First-principles data

Calculations on RhPdCuAl (F-43m) (P = 12 GPa) with HSE yield a density of states within about 0.2 eV of the Fermi level of 0.159 states/eV per atom and a mean Fermi velocity of 10.20 10⁵ m/s.
With SCAN+rVV10, we obtain for RbIn2TlSe4 (P-6m2) (-1% biaxial strain in the (10-10) plane) a volume of 27.2 Å³/atom.
With rev-vdW-DF2, we obtain for GaAl2BAs4 (P3m1) a formation energy of -0.18 eV/atom.
With r²SCAN, we obtain for ScAgCuIn (F-43m) (under biaxial strain of -2% in the (001) plane) a density of states within about 0.2 eV of the Fermi level of 0.357 states/eV per atom, a mean Fermi velocity of 6.165 10⁵ m/s, an energy relative to the unstrained cell of 3.625 meV/atom and a mean in-plane stress, positive in tension of -1.413 GPa.